Q: What does ωB97M-V/SMD//B3LYP-D4 give for the first intermediate in the aqueous cleavage of the Si-N bond of Si(OH)3-NH2 (a cluster model of silicon nitride) by NH2OH (by its O) (3 further explicit waters, etchant at 1 mol/L, associative path; at this point: adduct)?
A: The Si-N Wiberg bond order (bond to the leaving group) is 0.41, the charge of the central Si in Knizia's intrinsic atomic orbital scheme is 1.81 e and the net atomic charge of the leaving N from IAO population analysis is -0.76 e.

Task: estimate the ωB97M-V/SMD//B3LYP-D4 result for the first transition state in the aqueous cleavage of the Si-N bond of Si(OH)3-NH2 (a cluster model of silicon nitride) by HF with H3PO4 (3 further explicit waters, etchant at 1 mol/L, its parts already together, associative path; at this point: Si-F forms and H transfer).
Answer: Si-N Wiberg bond order (bond to the leaving group) 0.51, charge of the central Si in Knizia's intrinsic atomic orbital scheme 1.91 e, net atomic charge of the leaving N from IAO population analysis -0.78 e and Si-F WBO (bond being formed) 0.16

Task: estimate the ωB97M-V/SMD//B3LYP-D4 result for the third transition state for H3PO4-assisted hydrolysis of the Si–N bond in the silicon nitride cluster model Si(OH)3-NHSiH3 in aqueous solution (3 further explicit waters, etchant at 1 mol/L, associative path; at this point: Si-N breaks).
Answer: Si-N Wiberg bond order (bond to the leaving group) 0.14, charge of the central Si in Knizia's intrinsic atomic orbital scheme 1.92 e and net atomic charge of the leaving N from IAO population analysis -0.99 e

Task: estimate the ωB97M-V/SMD//B3LYP-D4 result for the fifth transition state in the aqueous cleavage of the Si-N bond of Si(NH2)F2-NH2 (a cluster model of silicon nitride) by HF (3 further explicit waters, etchant at 1 mol/L, associative path; at this point: Si-N breaks).
Answer: Si-N Wiberg bond order (bond to the leaving group) 0.06, charge of the central Si in Knizia's intrinsic atomic orbital scheme 2.00 e and net atomic charge of the leaving N from IAO population analysis -0.86 e

Q: What does ωB97M-V/SMD//B3LYP-D4 give for the third transition state in the aqueous cleavage of the Si-N bond of SiF-NH at a corner of the cage Si4(NH)6, whose other corners bear H (a cluster model of silicon nitride) by OH⁻ (3 further explicit waters, etchant at 1 mol/L, associative path; at this point: Si-N breaks)?
A: The Si-N Wiberg bond order (bond to the leaving group) is 0.23, the charge of the central Si in Knizia's intrinsic atomic orbital scheme is 1.83 e and the net atomic charge of the leaving N from IAO population analysis is -1.00 e.

Task: estimate the ωB97M-V/SMD//B3LYP-D4 result for the first intermediate in the aqueous cleavage of the Si-N bond of SiF3-N(SiH3)2 (a cluster model of silicon nitride) by water (helped by H2PO4⁻) (3 further explicit waters, etchant at 1 mol/L, associative path; at this point: adduct).
Answer: Si-N Wiberg bond order (bond to the leaving group) 0.75, charge of the central Si in Knizia's intrinsic atomic orbital scheme 1.95 e, net atomic charge of the leaving N from IAO population analysis -1.33 e and bond order (Wiberg) of the new Si–O linkage 0.62

Task: estimate the ωB97M-V/SMD//B3LYP-D4 result for the 2nd intermediate of Si-N scission in SiCN wet etching (etchant HF, water solvent, cluster model Si(NH2)3-NHSi(CH3)3) (3 further explicit waters, etchant at 1 mol/L, associative path; at this point: adduct).
Answer: Si-N Wiberg bond order (bond to the leaving group) 0.55, charge of the central Si in Knizia's intrinsic atomic orbital scheme 1.78 e, net atomic charge of the leaving N from IAO population analysis -0.97 e and bond order (Wiberg) of the new Si–F linkage 0.50

Q: What does ωB97M-V/SMD//B3LYP-D4 give for intermediate 2 of SiF3-N(SiH3)2 + H2O (Si–N scission, H3PO4-assisted, aqueous, silicon nitride cluster model) (3 further explicit waters, etchant at 1 mol/L, associative path; at this point: adduct)?
A: The Si-N Wiberg bond order (bond to the leaving group) is 0.68, the charge of the central Si in Knizia's intrinsic atomic orbital scheme is 1.95 e, the net atomic charge of the leaving N from IAO population analysis is -1.32 e and the bond order (Wiberg) of the new Si–O linkage is 0.69.